Calculations on the band of the bend of GeH bonded to three Ge (6 modes per cell) at the reacting site after the step H2S(g) → SH* + H* (at two bonded surface atoms (bare Ge and bare Ge)) on otherwise H-passivated (110) surface of Ge (slab model with a cell area of 1.4 nm²) with rev-vdW-DF2 (remark: the product may have lower forms) yield a harmonic wavenumber (intensity-weighted mean) of 531 cm-1.
Calculations on an O atom (bonded to 2 In, 1 Ga and 1 Zn; 2.91 Å from the defect) at an O vacancy (charge 0; the missing O was bonded to 2 In and 1 Zn; nearest metals In at 1.7 Å, In at 2.0 Å, Zn at 2.6 Å, Ga at 3.4 Å and Ga at 3.7 Å) in amorphous InGaZnO4 with LAK on r2SCAN geometries (remark: such values missed their lab check; a learned potential made the glass) yield a quadrupole coupling C_Q of ¹⁷O of 2.70 MHz.
With transition-state theory on optB88-vdW//r2SCAN+rVV10, we obtain for the reaction AlMe2(OiPr) → AlMe(OiPr)* + Me* (AlMe2(OiPr) = isopropoxodimethylaluminium) at a full inhibitor layer of acetylacetone (enol) (bound by Hacac → C5H7O2* + ½ H2; 2.7 per nm²) on clean W(110) surface (1.48 nm² slab cell, gas phase at 10 Pa) (remark: not checked against measurements; from a constrained structure, not a true saddle; the product can fall back, so it assumes a further step that takes 1 s; with estimated vibrations) a log10 of the net rate per site in s⁻¹, ignoring competing reactions (150 °C) of -18.5, a log10 of the net rate per site in s⁻¹, ignoring competing reactions (250 °C) of -18.0 and a log10 of the net rate per site in s⁻¹, ignoring competing reactions (350 °C) of -17.6.
Calculations on O_i near the a-Al2O3/a-InGa3Zn2O8 interface (1.6 Å from interface 2 in a-InGa3Zn2O8, bonded to 1 O for q = +2 and to 2 Ga + 1 Zn for q = -2) with HISS (remark: one site in one model; includes a wider rearrangement of the stack; the same calculation in HSE06 missed its lab check) yield an effective correlation energy U (charge 0) of 0.85 eV and an effective correlation energy U (charge -1) of -1.25 eV.
With DFT (LDA), we obtain for α-PbO2-type TiO2 with 2 Al substituted for Ti and 1 O vacancy per 8 formula units (single quasi-random supercell, zero stress) (remark: the same calculation in r2SCAN+rVV10 missed its lab check; these methods wrongly put other TiO2 phases below rutile; the α-PbO2-type cell's phonons weren't tested) an energy relative to the rutile phase of 4.2 meV per formula unit.
Calculations on a lithium-for-silicon substitution in sinoite (Si2ON2) (at the chemical-potential limit giving the lowest formation energy, Δμ(Li) = -1.67 eV, Δμ(Si) = -1.6 eV (elemental references)) with r2SCAN with HSE06 band edges + a polaron self-interaction correction (remark: not checked against measurements) yield a formation energy with Fermi level at valence band top (charge -2) of 12.20 eV and a formation energy with Fermi level in mid gap of 5.58 eV.
Calculations on an iron-for-zirconium substitution in baddeleyite (ZrO2) (charge -1, spin 5/2, about C1 symmetry, nucleus: Zr with 7 O at 2.03 to 2.31 Å, 3.83 Å from the atom with the most spin) with r2SCAN on HSE06 geometries yield a net spin on the atom (in its Voronoi cell) of 0.012 electrons.
Calculations on the transformation of Si(OH)3(N(SiH3)2) into Si(OH)3(ONH2) and SiH3(NHSiH3) by reaction with NH2OH under aqueous conditions (undissociated solutes at 1 mol L⁻¹ in pure water, no explicit solvent molecules) with ωB97M-V/SMD//B3LYP-D4 (remark: checked against only a few measurements) yield a Gibbs energy of reaction at 25 °C of -25.7 kJ/mol and an electronic energy of reaction of -16.6 kJ/mol.